Calculated properties

Sb2Te3 [P-3m1], sheet, 1 layer / SCAN+rVV10 / enthalpy of formation: -0.04 eV/atom
Hf<sub>3</sub>N<sub>8</sub>TiZr<sub>4</sub> [No. 156] / PET-OMAD-S (machine-learned potential) / enthalpy of formation: -1.90 eV/atom
Cu<sub>4</sub>Pd [No. 12] / r2SCAN / enthalpy of formation: -0.07 eV/atom
MgS<sub>2</sub>Zn [No. 26] / PBEsol / enthalpy of formation: -1.10 eV/atom
GeSi<sub>2</sub>Ti<sub>3</sub>Zr<sub>3</sub> [No. 189] / HSE06 (remark: doubtful: it includes the strain energy of another functional's geometry) / enthalpy of formation: -0.85 eV/atom
Pd<sub>3</sub>PtSi<sub>4</sub> [No. 6] / AM05 (remark: doubtful: it includes the strain energy of another functional's geometry) / enthalpy of formation: -0.67 eV/atom
As<sub>2</sub>Rh<sub>2</sub>Sr [No. 14] / PET-OMAD-S (machine-learned potential) / enthalpy of formation: -0.79 eV/atom
AuCu<sub>3</sub>Eu<sub>2</sub>Ge<sub>4</sub> [No. 21] / r2SCAN (remark: doubtful: it includes the strain energy of another functional's geometry) / enthalpy of formation: -0.51 eV/atom
AlAs<sub>4</sub>Ga<sub>4</sub>Sb [No. 160] / OFR2 (remark: doubtful: it includes the strain energy of another functional's geometry) / enthalpy of formation: -0.35 eV/atom
InSSb [No. 12], ultrathin sheet, number of layers: 1 / r2SCAN+D3(BJ) / enthalpy of formation: -0.38 eV/atom
Ba<sub>2</sub>HgPSb [No. 11] / PBEsol / enthalpy of formation: -0.87 eV/atom
Cl<sub>6</sub>InMgV [No. 149] / PBEsol / enthalpy of formation: -1.39 eV/atom
AgAu<sub>2</sub>Nb [No. 160] / MACE-MPA-0 (machine-learned potential) / enthalpy of formation: -0.02 eV/atom
Al<sub>8</sub>GaN<sub>10</sub>Sc [No. 8] / r2SCAN / enthalpy of formation: -1.56 eV/atom
ScPtNiGa [P63mc] / SOGGA (remark: doubtful: it includes the strain energy of another functional's geometry) / enthalpy of formation: -0.81 eV/atom
CoLaN<sub>3</sub> [No. 2] / SevenNet-0 (machine-learned potential) / enthalpy of formation: -0.55 eV/atom
GeTiZr [No. 46] / HSE06 (remark: doubtful: it includes the strain energy of another functional's geometry) / enthalpy of formation: -0.68 eV/atom
C<sub>2</sub>Ge<sub>2</sub>Si<sub>3</sub>Sn [No. 156] / PBEsol / enthalpy of formation: 0.43 eV/atom
MoNbS<sub>6</sub>V [No. 8] / PET-OMAD-S (machine-learned potential) (remark: doubtful: it includes the strain energy of another functional's geometry) / enthalpy of formation: -1.03 eV/atom
Ge2ZnO2BrCl [P-1] / rev-vdW-DF2 / enthalpy of formation: -1.22 eV/atom
GeNb<sub>2</sub>Ta<sub>3</sub> [No. 65] / PET-OMat-S (machine-learned potential) / enthalpy of formation: -0.12 eV/atom
Ca<sub>2</sub>N<sub>2</sub>S [No. 15] / HSE06 (remark: doubtful: it includes the strain energy of another functional's geometry) / enthalpy of formation: -1.10 eV/atom
HfPt<sub>3</sub>S<sub>8</sub> [No. 12], ultrathin sheet, number of layers: 1 / r2SCAN+D3(BJ) / enthalpy of formation: -0.71 eV/atom
CsKNa<sub>2</sub>Se<sub>2</sub> [No. 11] / MACE-MPA-0 (machine-learned potential) / enthalpy of formation: -1.11 eV/atom
Al<sub>2</sub>AuMg<sub>8</sub> [No. 71] / r2SCAN+rVV10 (remark: doubtful: it includes the strain energy of another functional's geometry) / enthalpy of formation: -0.12 eV/atom
AlC<sub>2</sub>GeNb<sub>4</sub> [No. 187] / HSE06 / enthalpy of formation: -0.66 eV/atom
GeHfTa [No. 129] / optB86b-vdW (remark: doubtful: it includes the strain energy of another functional's geometry) / enthalpy of formation: -0.57 eV/atom
GeSbTe<sub>3</sub> [No. 11], ultrathin sheet, number of layers: 1 / SOGGA (remark: doubtful: it includes the strain energy of another functional's geometry) / enthalpy of formation: -0.03 eV/atom
HfV2MoO10 [Pmn21] / PBEsol / enthalpy of formation: -2.51 eV/atom
HgZn2SSe2 [Cm] / HSE06 / enthalpy of formation: -0.69 eV/atom
Mo<sub>2</sub>S<sub>4</sub>Te<sub>2</sub>W [No. 8] / rev-vdW-DF2 (remark: doubtful: it includes the strain energy of another functional's geometry) / enthalpy of formation: -0.71 eV/atom
AsNi<sub>3</sub>S [No. 26] / MS-PBEl (remark: doubtful: it includes the strain energy of another functional's geometry) / enthalpy of formation: -0.25 eV/atom